Simulation summary

trigonal V2O (P-3m1)
functional: MS-B86bl
E_form: -1.14 eV atom⁻¹
measured: V2O (phase not stated): formation enthalpy = -456 kJ/mol

monoclinic Ge5SSeTe3 (Cm)
functional: DFT-LDA
E_form: -0.14 eV atom⁻¹

tetragonal AlAg2Au2 (I4/mmm)
functional: LDA+SOC
remark: doubtful: it includes the strain energy of another functional's geometry
E_form: -0.19 eV atom⁻¹

monoclinic MgSr2I6 (C2/m)
functional: vdW-DF3-opt1
E_form: -1.84 eV atom⁻¹

tetragonal MoTi4HfN6 (P4/mmm)
functional: r²SCAN
E_form: -1.62 eV atom⁻¹

EuMg6In2 (P4/mmm)
functional: PET-OMat-S (machine-learned potential)
E_form: -0.14 eV atom⁻¹

YbWO4 (Cmmm)
functional: GGA-PBEsol
remark: doubtful
E_form: -2.54 eV atom⁻¹

tetragonal Sn4ZnSe5 (I4)
functional: DFT-LDA
remark: doubtful: it includes the strain energy of another functional's geometry
E_form: -0.40 eV atom⁻¹

rhombohedral HfZnN2 (R-3m)
functional: DFT-LDA
remark: doubtful: it includes the strain energy of another functional's geometry
E_form: -1.16 eV atom⁻¹

orthorhombic PbZn2O4 (Cmmm)
functional: r²SCAN
E_form: -1.35 eV atom⁻¹

RbAuS2O8 (P-1)
functional: DFT-LDA
E_form: -1.57 eV atom⁻¹

orthorhombic GaB4As4Sb (Imm2)
functional: optB88-vdW
remark: doubtful: it includes the strain energy of another functional's geometry
E_form: 0.12 eV atom⁻¹

monoclinic Sc3Ga2N5 (C2/m)
functional: r2SCAN+rVV10
remark: doubtful: it includes the strain energy of another functional's geometry
E_form: -1.45 eV atom⁻¹

rhombohedral Zn2Zr3Y2 (R3m)
functional: HSE
E_form: -0.17 eV atom⁻¹

tetragonal ZnAu2Pt (P4/mmm)
functional: MACE-MPA-0 (machine-learned potential)
E_form: -0.21 eV atom⁻¹

tetragonal Cu3CdY2 (P4mm)
functional: mBEEF
remark: doubtful: it includes the strain energy of another functional's geometry
E_form: -0.22 eV atom⁻¹